Ca2Ag3GaSn4 in P-4m2 by r²SCAN -> nearest neighbours (Ag–Sn) 2.66 Å, nearest neighbours (Ga–Sn) 2.79 Å, nearest neighbours (Ca–Ag) 3.40 Å
TaNb4Ga3 in I4/mcm by r²SCAN -> electrons per atom (filled shells, Ta 5d) 4.0, band centre from the Fermi level (filled shells, Ta 5d) -2.20 eV, electrons per atom (filled shells, Nb 4d) 4.2, band centre from the Fermi level (filled shells, Nb 4d) -1.86 eV, electrons per atom (filled shells, Ga 4s) 1.0, band centre from the Fermi level (filled shells, Ga 4s) -6.99 eV
Nb<sub>2</sub>W<sub>3</sub> in I4/mmm, no. 139 by r²SCAN -> reflectance (450 nm) 54 %, reflectance (550 nm) 56 %, reflectance (633 nm) 59 %, reflectance (650 nm) 60 %
YbHfRh<sub>2</sub> in P4/mmm, no. 123 by r²SCAN -> mean Bader charge (Yb) 1.31 e, mean Bader charge (Hf) 1.68 e, mean Bader charge (Rh) -1.49 e
Ti5NbFe6 in Immm by r2SCAN with spin–orbit coupling -> magnetic anisotropy constant 0.024 MJ/m³, magnetic anisotropy energy 0.0041 meV per magnetic atom, magnetic anisotropy field 0.24 T, magnetic hardness parameter 0.70, bound on the energy product 12 kJ/m³, spin magnetisation 0.25 T
Mg<sub>2</sub>RhGa in P6<sub>3</sub>/mmc, no. 194 by r²SCAN -> colour CIELAB (L*) 79, colour CIELAB (a*) -4, colour CIELAB (b*) 0.00, colour CIELAB (C*) 4
YNiAl2 in Cmcm by r²SCAN -> width of hyperbolic range 0.00 eV, mean interband ε2 from 800 to 2500 nm 26
BaRhSn<sub>3</sub> in I4mm, no. 107 by r²SCAN -> unscreened plasma energy of free electrons 3.66 eV, least unscreened plasma energy over polarisations 3.45 eV, lowest plasmon 12.44 eV, sunlight absorbed by an opaque piece 41 %, daylight through a 10 nm film 29 %, width of hyperbolic range 0.00 eV
Hf2Ni3Sn2 in R3m by HSE06 -> calculated band gap 0.00 eV
full-Heusler Co2ZrGa in Fm-3m by r²SCAN (remark: metallic, and in good metals electrons carry most of the heat) -> bulk over shear modulus 1.71, longitudinal sound speed 5.72 km/s, transverse sound speed 3.28 km/s, mean sound speed 3.64 km/s, Debye temperature 451 K, minimum lattice thermal conductivity 1.2 W/(m K)
Pb<sub>2</sub>HgO<sub>2</sub>(SO<sub>4</sub>) in P-1, no. 2 by r2SCAN+rVV10 -> field gradient Vzz (S) -0.35 ×10²¹ V/m², field gradient's asymmetry (S) 0.36, quadrupole coupling size (S) 0.584 MHz, highest NQR line (S) 0.298 MHz
PaNBr in R-3m by r2SCAN+rVV10 -> bulk over shear modulus 1.92, longitudinal sound speed 3.20 km/s, transverse sound speed 1.77 km/s, mean sound speed 1.97 km/s, Debye temperature 210 K, minimum lattice thermal conductivity 0.48 W/(m K)
AgMnPdO<sub>4</sub> in Imma, no. 74 by r2SCAN+U -> gap slope with pressure -5.5 meV/GPa, calculated gap slope with log volume 0.81 eV, calculated least direct gap slope with log volume 0.41 eV, log moment slope with log volume 0.33, hydrostatic bulk modulus 148 GPa
PuCuIn<sub>5</sub> in P4/mmm, no. 123 by r²SCAN -> nearest neighbours (Cu–In) 2.77 Å, nearest neighbours (In–In) 2.96 Å, nearest neighbours (Pu–In) 3.23 Å
Na<sub>2</sub>WCl<sub>6</sub> in P2<sub>1</sub>/c, no. 14 by HSE06 -> calculated least direct gap 1.57 eV
RbKFe2I8 in C2/m by r2SCAN+U+rVV10 -> formation energy -0.70 eV per atom
NiRh<sub>3</sub>Ir<sub>3</sub> in P6<sub>3</sub>/m, no. 176, recoil-free γ-ray resonance absorption by iridium-193 by r²SCAN -> isomer shift against Ir metal (Ir) 0.46 mm/s
La<sub>3</sub>YSe<sub>4</sub> in Cmmm, no. 65 by r2SCAN+rVV10 -> states at the Fermi level 0.57 per eV per atom
PaOSCl in R3m, no. 160 by r2SCAN+rVV10 shifted to the HSE06 gap -> refractive index at long wavelengths 2.48, electronic permittivity 6.13, refractive index at 589 nm 2.70, birefringence at long wavelengths 0.264, birefringence at 589 nm 0.353, Abbe number 7.2
Ca<sub>2</sub>Pd<sub>3</sub>PtGe<sub>4</sub> in P-4m2, no. 115 by r²SCAN -> mean Bader charge (Ca) 1.45 e, mean Bader charge (Pd) -0.74 e, mean Bader charge (Pt) -0.98 e, mean Bader charge (Ge) 0.08 e
Mn<sub>2</sub>Pt<sub>5</sub>Si in Pbam, no. 55 by r²SCAN -> nearest neighbours (Pt–Si) 2.50 Å, nearest neighbours (Mn–Pt) 2.66 Å
BaLa<sub>2</sub>F<sub>8</sub> in C2/m, no. 12 by r²SCAN -> formation energy -4.33 eV per atom
WNi<sub>9</sub>Si<sub>2</sub> in P4/mmm, no. 123 by r²SCAN -> states at the Fermi level 0.72 per eV per atom
Zr<sub>6</sub>IrAs<sub>2</sub> in P-62m, no. 189 by r²SCAN -> shear modulus 68.6 GPa, Young's modulus 176 GPa, Poisson ratio 0.28, density 8.18 g/cm³, hydrostatic bulk modulus 135 GPa, universal anisotropy index 0.18